Calculated properties

MnHg2Ga2 (space group Fmmm), -3.6% biaxial strain in the (001) plane; DFT (PBE) (remark: not the ground state); total magnetic moment per atom 0.20 μ_B/atom